compound  system  functional  remark  result
scission of surface-bound CCN into surface-bound CN and a carbon adatom on the Al termination of Al3Ta(110)  -  harmonic transition-state theory on r2SCAN+rVV10//rev-vdW-DF2  the same calculation in rev-vdW-DF2 missed its lab check on barriers; the saddle has no imaginary mode on a rigid slab; the barrier may be too low, as DFT didn't follow the whole path  log10 kf(200 °C) in s⁻¹ -9.8; log10 kf(300 °C) in s⁻¹ -5.9; log10 kf(400 °C) in s⁻¹ -3.1; log10 of the reverse rate constant in s⁻¹ at 300 °C, per site at unit coverages 5.1
amorphous gallium-zinc oxide (1:2 Ga:Zn)  Ga atom (bonded to 4 O; 3.52 Å from the defect) at interstitial H (charge -1; as H on metal; nearest metals Ga at 1.5 Å, Zn at 2.2 Å, Zn at 2.3 Å, Zn at 2.9 Å and Zn at 3.4 Å)  HSE06 on r2SCAN geometries  such values missed their lab check; a learned potential made the glass; usually not the lowest form at this charge  ⁷¹Ga C_Q -15.6 MHz
4H-silicon carbide  F–B defect pair (F_C–B_C), 4H polytype, charge +1, spin 1/2, on the quasi-cubic site of C and the quasi-cubic site of C, about C1 symmetry, nucleus: Si with 3 C at 1.84 to 1.86 Å, with the most spin  HSE06 hybrid DFT  this charge is never the stable one; the isotropic part lacks core polarization  isotropic hyperfine interaction with the ²⁹Si nucleus -168 MHz; ²⁹Si dipolar hyperfine coupling T (A∥ = a_iso + 2T) -44.6 MHz
the gas-phase dissociative electron attachment e⁻ + SrMe2 → SrMe + CH3⁻  -  B2GP-PLYP-D3(BJ)//ωB97X-D3(BJ)  not checked against measurements  thermodynamic threshold energy at 0 K 1.92 eV
the reaction CH3CH2CHC* → CH3CHCHC* + H* on Al-terminated Al3Ti(110)  -  rev-vdW-DF2  this method missed its lab check  activation energy from the adsorbed reactant 1.23 eV
amorphous Al2O3 sandwiched between TaN(001) electrodes with 4.8 additional O atoms/nm²  Al atom (bonded to 4 O at 1.85 to 1.99 Å; 1.6 Å from the defect's centre; 3.1 Å into the amorphous Al2O3 from the electrode's outer plane) at an O vacancy (2.0 Å into the amorphous Al2O3 from the electrode's outer plane) in a stack  LAK ΔSCF on r2SCAN geometries  atoms' shifts narrowly missed their lab check; one small model of the interface; the stack has a lower, rebuilt form; a lower structure may be missing; the oxide's binding energies are probably too high  Al 2p BE (vs. EF, calibrated to one measured line) 73.98 eV
reaction Ni(EtCp)* + O* → Ni* + cyclo[C(CH2CH3)(O)CHCHCHCH]* on Ni(111)  -  rev-vdW-DF2  this method puts whole depositions too far uphill  ΔrE for separately adsorbed species 1.26 eV
hydroxylated monoclinic ZrO2(-111), with 4.5 bridging OH per nm²  inhibitor layer of (dimethylamino)trimethylsilane (bound by SiMe3(NMe2) + H* → SiC3H9* + C2H7N), 1.33 nm² cell  rev-vdW-DF2//r2SCAN+rVV10  r2SCAN+rVV10 missed its lab check on layers' densities and losses  ΔE_rxn per added molecule, 0 → 0.8 nm⁻² -0.87 eV; ΔE_rxn per added molecule, 0.8 → 1.5 nm⁻² -0.92 eV; ΔE_rxn per added molecule, 1.5 → 2.3 nm⁻² -0.99 eV; ΔE_rxn per added molecule, 2.3 → 3 nm⁻² -0.78 eV; ΔE_rxn per added molecule, 3 → 3.8 nm⁻² 1.00 eV
formation of CH3* and adsorbed atomic carbon from CH3C* on Ru/Si-terminated RuSi(110) (structure type CsCl)  -  r2SCAN+rVV10//rev-vdW-DF2  not checked against measurements  ΔrE for separately adsorbed species 0.83 eV
pristine AlN(10-10)  surface Al atom (bonded to 3 N, and to O of the adsorbate; 0.1 Å below the adsorbate-free surface's top heavy atom) beside intact adsorbed EtOH, coverage 1.08 per nm²  PBEsol ΔSCF on r2SCAN+rVV10 geometries  its lab check passed, but had no case like this; at best metastable, as a reacted form is lower  Al 2p3/2 binding energy shift relative to the substrate peak 0.60 eV
HBr-adsorbed Si(100) (θ = 1.7 HBr/nm², clean starting surface: p(2×2), buckled dimers)  removal of one surface atom as SiBr(g), 1.18 nm² cell  RPBE//r2SCAN+rVV10  not checked against measurements; an upper bound  E_removal (easiest site found, any ligands from the surface) 5.24 eV
amorphous mixed oxide of indium, gallium and zinc in the atomic proportions 2:1:1  Zn atom (bonded to 4 O; 2.68 Å from the defect) at interstitial H (charge -1; as a hydroxyl; nearest metals Ga at 2.3 Å, Ga at 2.4 Å, Zn at 2.6 Å, Zn at 2.6 Å and Zn at 2.6 Å)  r2SCAN meta-GGA  not checked against measurements; a learned potential made the glass; it may ionize in a larger cell; metals trap two of the electrons, and in HSE06 such forms are almost never as stable as charge +1; without the cell's charged background, about 0.2 eV higher per unit of positive charge; with the core hole its sign may differ  ΔEB(Zn 1s, initial state) with respect to the pristine-film Zn average 0.00 eV; initial-state Zn 1s core-level shift (CLS) from the same atom's binding energy in the pristine structure 0.00 eV